Computed values

formula & symmetry & case & theory & remark & result \\
\hline
Σ = 21 (4-21) symmetrical tilt boundary about [11-2] in f.c.c. rhodium & - & - & RPBE & not checked against measurements & separation work 3.15 J m-2 \\
a-InGaZnO4 at a low density of 5.53 g/cm³ & - & In atom (with a share of the trapped electrons; neighbours O at 2.12, 2.26, 2.29 and 2.48 Å; nearest metal In at 2.89 Å; 1.85 Å from the defect) at an O vacancy (charge 0; the missing O was bonded to 2 In and 1 Ga; nearest metals In at 1.9 Å, In at 2.0 Å, Ga at 2.9 Å, Zn at 3.9 Å and Zn at 4.0 Å) & HSE06 on r2SCAN geometries & such values missed their lab check, which had only other elements; a learned potential made the glass; the sign means little, as η is near 1 & ¹¹⁵In quadrupole coupling C_Q (eQV_zz/h) 329 MHz; asymmetry parameter η of the electric field gradient tensor 0.94 \\
monoclinic hafnium(IV) oxide & P2_1/c, no. 14 & F_i-Si_Hf complex, charge -1, atom: O with 1 Si at 1.60 Å and 2 Hf at 2.11 to 2.21 Å, 1.6 Å from the defect & r2SCAN ΔSCF & such values missed their lab check & O 1s core-level shift relative to the same site in the perfect crystal 1.37 eV; ΔE_B(O 1s) relative to the perfect-crystal O site average 1.13 eV; initial-state O 1s binding-energy shift with respect to the corresponding site in the pristine crystal 0.72 eV; ΔE_B(O 1s) due to final-state effects (vs. the same site in the pristine host) 0.65 eV \\
tetragonal HfO2 in P42/nmc with La at 6.25% and Ce at 3.12% of the cation sites and O vacancies at 1.56% of the O sites for charge neutrality & - & stress-free, one quasi-random Hf29La2CeO63 cell & PBEsol & not checked against measurements; the tetragonal cell is distorted, and is tetragonal only on average & direction-averaged optical permittivity 5.25 \\
gas-phase dissociative electron attachment e⁻ + iPr-amd → (CH3)2CHNC(CH3)N + iPr⁻ & - & parent molecule: the neutral radical of the N,N'-diisopropylacetamidinato ligand & PBE0-D3(BJ)//ωB97X-D3(BJ) & not checked against measurements & reaction threshold energy from thermochemistry at 0 K 3.44 eV \\
amorphous Si3N4 with 4.3 F and 4.3 NH per nm² & - & etch step (*N)SiF3 + COF2(g) → *N(COF) + SiF4(g) (COF2 breaking the last Si-N back bond; once the site has reacted with 2 HF), at the Si that starts bonded to F at 1.57, F at 1.58, F at 1.58 and N at 1.67 Å, whose 1.67 Å bond breaks, 1.16 nm² cell & HSE06-D3(BJ)//r2SCAN+rVV10 & r2SCAN+rVV10 missed its lab check on barriers; its edge-sharing tetrahedra may be unusually reactive; one patch of a glass that a learned potential made; one site of one small amorphous model; the surface is metastable, as it has a lower form & E_act (adsorbed reactants → TS) 2.32 eV; TS energy relative to isolated reactants 1.91 eV; reverse activation barrier with respect to the adsorbed final state 3.10 eV \\
gallium monoarsenide & - & H_i-H_i complex, charge 0, Cs but nearly D2d symmetry, local vibrational mode: the 3rd highest of 4, mainly a rattling of the whole H2 molecule & RPBE at r2SCAN's lattice & - & harmonic mode frequency ω (64-site supercell, Brillouin zone sampled at one point) 700 cm⁻¹ \\
Ta(NH3)Br3 adsorbed on N-terminated ε-TaN(10-11) & - & - & rev-vdW-DF2 & some starts fell apart, so it may be short-lived & closest Ta(ads)–N(surf) contact 2.09 Å; shortest Ta(adsorbate)–Ta(surface) bond length 2.61 Å; closest Br(ads)–Ta(surf) contact 2.71 Å; longest intra-adsorbate Ta-Br bond length 2.92 Å; tantalum–nitrogen bond length in the adsorbate 2.33 Å; longest intra-adsorbate N-H bond length 1.03 Å \\
O interstitial at the asymmetric Σ75 (3 -4 0)/(2 -11 10) grain boundary in bcc W (52.2°) & - & site ranked 83 of 117 from the most stable by a learned potential, 0.66 solute atoms per nm² & PBEsol & not checked against measurements & segregation energy relative to the most stable bulk W site (negative = bound) -0.88 eV \\
Sc2Os5B4 & Pbam, no. 55 & r2SCAN structure, axes c < a < b & HSE06 + Boltzmann transport with a constant relaxation time & the same calculation in r2SCAN missed its lab check on Hall coefficients for a constant mean free path; its Fermi surface is small, so slight doping could change this greatly; so anisotropic that a polycrystal's value can lie far from the mean & ordinary Hall effect (OHE) coefficient in a weak a-axis magnetic field at 295 K (negative for electrons) 23.5 ×10⁻¹⁰ m³/C; weak-field ordinary Hall coefficient at 295 K with the magnetic field along the b axis -153 ×10⁻¹⁰ m³/C; weak-field ordinary Hall constant at 295 K for a c-axis field (positive if hole-like) -30.6 ×10⁻¹⁰ m³/C; direction-averaged ordinary low-field Hall coefficient R_H at 295 K (negative for electrons) -53.3 ×10⁻¹⁰ m³/C \\
antiperovskite Sc3PbB & - & r2SCAN structure & HSE06 + Boltzmann transport with a constant mean free path & the same calculation in r2SCAN missed its lab check; the mean Hall coefficient's sign depends on the scattering that is assumed & initial slope dρ_H/dB of the ordinary Hall resistivity at 295 K (negative if electron-like) -1.74 ×10⁻¹⁰ m³/C \\
F-covered Si(111) with one adatom bound to each topmost Si & - & etch step (*Si)3SiF + H2O(g) → (*Si)3Si(OH) + HF(g) (H2O replacing F), 1.15 nm² cell & transition-state theory on r2SCAN+rVV10 & this method missed its lab check on barriers & log10 reaction rate (s⁻¹ per free site, from gas, 1 Torr, 25 °C) -8.4; log10 reaction rate (s⁻¹ per free site, from gas, 1 Torr, 250 °C) -3.9; log10 reaction rate (s⁻¹ per free site, from gas, 1 Torr, 600 °C) -1.4; log₁₀[k(25 °C)/s⁻¹] for reaction from the adsorbed complex -2.8; log₁₀[k(250 °C)/s⁻¹] for reaction from the adsorbed complex 3.3 \\